First-principles data

Crystal; Symmetry; Case; experimental value; Method; Result
HfZr2TiN4; #123; substitutional tungsten impurity at the zirconium site, x_W = 25%; -; r²SCAN; "lattice constant a 4.463 Å; lattice constant c 4.469 Å; mean distance from the doped site to its 6 nearest neighbours 2.231 Å; change in volume per atom -2.310 %"
ScInN2; #156; -; -; PBEsol; "lattice constant a 3.536 Å; lattice constant c 5.461 Å"
InGaP2; #156; -; -; PBE; "lattice constant a 4.042 Å; lattice constant c 6.677 Å; density 4.334 g/cm³; mean distance to the nearest neighbour 2.437 Å; shortest distance between two atoms 2.387 Å"
Pt4GeSi3; #6; substitutional zinc impurity at the silicon site (site 1 of 3), x_Zn = 16.7%; -; PBE; "lattice constant a 5.701 Å; lattice constant b 3.607 Å; lattice constant c 6.121 Å; mean distance from the doped site to its 8 nearest neighbours 2.705 Å; change in volume per atom -0.142 %"
GaAl2N3; #186; substitutional zinc impurity at the gallium site, substitution level 1/8; -; PBE; "lattice constant a 3.154 Å; lattice constant c 15.37 Å; mean distance from the doped site to its 4 nearest neighbours 2.014 Å; change in volume per atom 0.183 %"
GaAlAs2; #156; substitutional titanium impurity at the gallium site (site 3 of 3), substitution level 1/9; -; PBEsol; "lattice constant a 4.017 Å; lattice constant c 19.83 Å; mean distance from the doped site to its 4 nearest neighbours 2.483 Å; change in volume per atom 0.485 %"
GaAlNP; #25; substitutional zinc impurity at the gallium site, substitution level 1/8; -; r²SCAN; "lattice constant a 3.414 Å; lattice constant b 3.542 Å; lattice constant c 4.994 Å; mean distance from the doped site to its 4 nearest neighbours 2.219 Å; change in volume per atom -0.205 %"
MgCdZn3Se5; R3m; N substituting for Se (site 4 of 5), 6.67% N; -; PBE; "lattice constant a 4.084 Å; lattice constant c 50.65 Å; mean distance from the doped site to its 4 nearest neighbours 2.003 Å; change in volume per atom -4.293 %"
CuAlSSe; #8; substitutional arsenic impurity at the selenium site, at a (11-20) biaxial strain of -2.25% (ordered structure's axes), site fraction 1/9; -; PBE; "lattice constant a 6.573 Å; lattice constant b 3.928 Å; lattice constant c 6.650 Å; mean distance from the doped site to its 4 nearest neighbours 2.425 Å; change in volume per atom -0.218 %"
Y2ScInN4; #166; -; -; PBE; "lattice constant a 3.387 Å; lattice constant c 32.52 Å; density 6.067 g/cm³; mean distance to the nearest neighbour 2.363 Å; shortest distance between two atoms 2.336 Å"
Ba3Sr3Pb2O2; #115; substitutional calcium impurity at the strontium site (12-fold site), x_Ca = 8.33%; -; PBE; "lattice constant a 5.388 Å; lattice constant c 10.74 Å; mean distance from the doped site to its 2 nearest neighbours 2.503 Å; change in volume per atom -0.551 %"
Mo2S3Se; #187; substitutional niobium impurity at the molybdenum site (site 1 of 3), substitution level 1/12; -; PBE+D3(BJ); "lattice constant a 3.194 Å; lattice constant c 24.30 Å; mean distance from the doped site to its 6 nearest neighbours 2.490 Å; change in volume per atom 0.233 %"
CuO (copper monoxide); #131; -; CuO (monoclinic, C2/c): density = 6.4 g/cm³ (298 K); PBEsol; "lattice constant a 2.898 Å; lattice constant c 5.101 Å; density 6.166 g/cm³; mean distance to the nearest neighbour 1.930 Å; shortest distance between two atoms 1.930 Å"
SrB4S7; #31; substitutional lanthanum impurity at the strontium site, substitution level 1/4; -; PBEsol; "lattice constant a 13.06 Å; lattice constant b 5.428 Å; lattice constant c 5.231 Å; mean distance from the doped site to its 12 nearest neighbours 3.188 Å; change in volume per atom -1.141 %"
ZnScGaO4; R3m; -; -; PBEsol; "lattice constant a 3.274 Å; lattice constant c 25.51 Å"
Zr2Ir; #140; substitutional copper impurity at the iridium site, substitution level 1/8; -; r²SCAN; "lattice constant a 6.526 Å; lattice constant c 5.673 Å; mean distance from the doped site to its 10 nearest neighbours 2.806 Å; change in volume per atom -1.341 %"
GeSb2S4; #160; -; -; rev-vdW-DF2; "lattice constant a 3.865 Å; lattice constant c 37.65 Å"
Be3ZnSTeSe2; Cm; -; -; PBE; "lattice constant a 7.594 Å; lattice constant b 7.589 Å; lattice constant c 5.373 Å; density 4.397 g/cm³; mean distance to the nearest neighbour 2.256 Å; β of the conventional cell 90.25 °"
Ag3As (trisilver arsenide); #185; substitutional germanium impurity at the arsenic site, substitution level 1/6; -; PBEsol; "lattice constant a 7.758 Å; lattice constant c 8.110 Å; mean distance from the doped site to its 11 nearest neighbours 2.798 Å; change in volume per atom -0.518 %"
PtPdSi2; #31; substitutional cobalt impurity at the palladium site, x_Co = 12.5%; -; r²SCAN; "lattice constant a 3.549 Å; lattice constant b 5.538 Å; lattice constant c 5.994 Å; mean distance from the doped site to its 10 nearest neighbours 2.583 Å; change in volume per atom -1.457 %"
SnSSe; #8; -; -; r2SCAN+D3(BJ); "lattice constant a 19.41 Å; lattice constant b 3.745 Å; lattice constant c 6.108 Å; density 5.154 g/cm³; mean distance to the nearest neighbour 2.615 Å; β of the conventional cell 90.63 °"
GeSi2; P3m1; -; -; PBEsol; "lattice constant a 3.898 Å; lattice constant c 19.03 Å"
PbSbS2Br; C2/m; P substituting for S (4-fold site), 1 in 12; -; r²SCAN; "lattice constant a 13.86 Å; lattice constant b 4.042 Å; lattice constant c 10.33 Å; mean distance from the doped site to its 4 nearest neighbours 2.755 Å; change in volume per atom -0.490 %"
ZrTa6C7; #166; substitutional molybdenum impurity at the tantalum site (site 1 of 3), x_Mo = 16.7%; -; PBEsol; "lattice constant a 3.151 Å; lattice constant c 53.92 Å; mean distance from the doped site to its 6 nearest neighbours 2.193 Å; change in volume per atom -1.094 %"